Relaxed structures from a DFT study of a free-standing (010) film of 2 cation layers cut from monoclinic (P21/c) HfO2; bare

They can include metastable forms, forms that only their symmetry keeps from distorting, and reference structures, such as a clean host or a free molecule. Many lattices were held, and may come from another functional. Learned potentials proposed many of the starting structures, and made any amorphous part.

A film (4 Hf and 8 O atoms), relaxed in r2SCAN+rVV10:
12
Lattice="5.0868 0 0 0.8486 5.1799 0 0 0 18.8" pbc="T T F"
O 0.644 2.863 6.983
O 3.75 5.137 7.064
Hf 1.547 1.299 7.805
Hf 4.473 3.683 8.274
O 2.884 2.428 8.702
O 5.281 1.771 9.299
O 3.019 5.079 9.355
O 5.446 4.496 9.982
Hf 3.564 1.172 10.297
Hf 2.189 4.26 10.944
O 3.404 2.826 11.344
O 2.27 0.471 11.817
